Simulation summary

formula	symmetry	theory	remark	formation enthalpy [eV per atom]
Hf5O4N	R-3m	DFT-r2SCAN	-	-2.2
Tl2NCl	Pmn21	SCAN	doubtful: it includes the strain energy of another functional's geometry	0.0